First-principles data

## Y$_{2}$Pd$_{12}$Sn$_{7}$ in P$\bar{3}$, trigonal
DFT (r2SCAN) results
average volume per atom: 19 A^3/atom

## Rb$_{4}$HgF$_{7}$ in C2/m, monoclinic
DFT (r2SCAN) results
average volume per atom: 21 A^3/atom